Simulation summary

According to r²SCAN+rVV10, one Sb atom on free-standing monolayer 1T-HfSe2 with one Se vacancy in the upper face (remark: not checked against measurements; may not be converged) has a barrier to pass through the sheet from where it lands (from above) of 4.13 eV and a barrier to pass through the sheet from where it lands (from below) of 1.20 eV. According to HSE06+rVV10 on r²SCAN+rVV10 geometries, Cd single atom on divacancy-defective freestanding h-BN monolayer (remark: not checked against measurements; leaving the opening costs more) has a barrier to pass through the sheet from where it lands of 0.03 eV. At the rev-vdW-DF2 on r²SCAN+rVV10 geometries level, one Al atom on a free-standing h-BN sheet, one layer thick, with a 21.8° grain boundary built from 5-7 dislocation cores with B-B bonds (remark: not checked against measurements) shows a barrier to pass through the sheet from where it lands (from above) of 3.25 eV and a barrier to pass through the sheet from where it lands (from below) of 3.00 eV. At the RPBE on r²SCAN+rVV10 geometries level, single Ru atom on freestanding pristine monolayer InSe (remark: not checked against measurements; may not be converged; a trap on the path costs more to leave; this method shows no barrier at that structure) shows a barrier to pass through the sheet from where it lands of -0.19 eV.